| Formula | Symmetry | System | Method | Tensile surface stress averaged over directions [N/m] |
|---|---|---|---|---|
| tetragonal PrAsSe | P4/nmm | (1 1 1) slab, Pr termination above Se | DFT-r2SCAN | 0.1 |
| monoclinic CaCoN3 | C2/m | (0 1 0) slab, CaCoN3 termination above CaCoN3 | DFT-r2SCAN | 0.1 |
| tetragonal HfGeS | P4/nmm | (0 0 1) slab, S termination above Hf | DFT-r2SCAN | 3.6 |
| monoclinic La3Ni2Ge4 | C2/m | (1 0 0) slab, a half layer of La termination above Ge and Ni | DFT-r2SCAN | 0.7 |
| monoclinic Mg2VN3 | C2/c | (1 1 1) slab, N termination above Mg2VN2 | DFT-r2SCAN | 2.1 |
| orthorhombic YZn3 | Pnma | (0 0 1) slab, Y termination above Zn | DFT-r2SCAN | 0.5 |
| tetragonal NbRh | P4/mmm | (1 0 1) slab, NbRh termination above NbRh | DFT-r2SCAN | 2.0 |
| monoclinic Sr6Mg7H26 | C2/m | (5 1 -2) slab, a half layer of H termination above H, H, a half layer of H and 2 H | DFT-r2SCAN | 0.6 |
| CuIn2PSe2 | I-4m2 | (001) surface, ending in half a plane of Cu over Se | r2SCAN+rVV10 | 0.2 |
| HfTi2N2 | Immm | (103) surface, ending in Ti over HfN2 | DFT-r2SCAN | 3.6 |
| delta-VN | - | (2 1 0) slab, VN termination above VN | DFT-r2SCAN | 1.0 |
| tetragonal TaCo4Ga3 | I4/mmm | (1 0 1) slab, a half layer of Ga termination above Co, Ga, Co and Ta | DFT-r2SCAN | 2.5 |
| rhombohedral Rb2PbCr2O8 | R-3m | (01-12) slab, Rb termination above O and O | DFT-r2SCAN | -0.2 |
| HoNi2Ge2 | I4/mmm | (103) surface, ending in Ni over Ge | DFT-r2SCAN | 1.2 |
| orthorhombic TaMn2B4 | Immm | (0 1 1) slab, a half layer of Ta termination above Mn | DFT-r2SCAN | 1.1 |
| zinc-blende CdO | - | (1 1 0) slab, CdO termination above CdO | DFT-r2SCAN | -0.7 |
| SrCd2As2 | P-3m1 | (10-12) surface, ending in As over Cd | r2SCAN+rVV10 | 0.2 |
| monoclinic Ba2Ca2Ni3C5 | C2/m | (0 0 1) slab, Ba termination above C | DFT-r2SCAN | 0.3 |
| triclinic FeMo3S4 | P-1 | (0 1 0) slab, FeS termination above S | DFT-r2SCAN | -0.1 |
| orthorhombic YIrAl | Pnma | (1 0 0) slab, Y termination above Al | DFT-r2SCAN | 2.3 |
| cubic Sc3ZnO | Pm-3m | (1 1 1) slab, a half layer of O termination above Sc3Zn | DFT-r2SCAN | 0.9 |
| Sr2CrMoO6 | C2/m | (111) surface, ending in 2 O over O | r2SCAN+U | 0.1 |
| tetragonal YGa6 | P4/nbm | (2 0 1) slab, a half layer of Ga termination above a half layer of Ga and Ga | DFT-r2SCAN | 0.9 |
| triclinic Cs2Li2GeO4 | P-1 | (0 1 0) slab, CsO termination above Li | DFT-r2SCAN | 0.4 |
| cubic antiperovskite Ca3AuN | - | (1 1 0) slab, a half layer of Ca termination above CaAuN | DFT-r2SCAN | 1.3 |
| NbO-type WN | - | (1 1 0) slab, a half layer of W2N2 termination above WN | DFT-r2SCAN | 1.6 |
| trigonal CaBi2O6 | P-31m | (0001) slab, a half layer of Ca termination above 3 O | DFT-r2SCAN | -1.3 |
| triclinic C3H12NNaO8P2 | P-1 | (0 0 1) slab, H termination above O (out of HO), H (out of HO), HO and 2 H | r2SCAN+rVV10 | 0.0 |
| trigonal InSiS3 | P-31m | (2-1-15) slab, 3 S (out of In2S6) termination above Si, In2S3 (out of In2S6) and Si | r2SCAN+rVV10 | 0.2 |
| orthorhombic Ba2TiAs3 | Cmcm | (1 1 0) slab, Ba termination above As | r2SCAN+rVV10 | 1.1 |
| trigonal Ba7Al13 | P-3m1 | (10-10) slab, a half layer of Al termination above Ba2Al3, 2 Al and Ba3Al | DFT-r2SCAN | 0.2 |
| tetragonal Ti5Si4 | P41212 | (1 1 0) slab, a half layer of Ti termination above 2 Si | DFT-r2SCAN | 1.3 |